DFT results

the InB2P2As (11-20) surface (P3m1, #156) (thickness t = 7.0 Å) was studied in SCAN+rVV10 (remark: doubtful: it includes the strain energy of another functional's geometry), where its surface energy σ equals 0.59 J m-2. The (100) surface of LaPd2SbP (P4/nmm) (4.5 Å film) was studied in r²SCAN, where its surface energy σ equals 0.87 J m-2. the Cs2VF4 (100) surface (I4/mmm, #139) (thickness t = 8.5 Å) was studied in r2SCAN+D3(BJ)-ATM (remark: not the ground state; doubtful: it includes the strain energy of another functional's geometry), where its surface energy σ equals 0.49 J m-2. the LaCuIn2 (001) surface (Cmcm, #63) (thickness t = 10.9 Å) was studied in HISS (remark: doubtful: it includes the strain energy of another functional's geometry), where its surface energy σ equals 1.10 J m-2.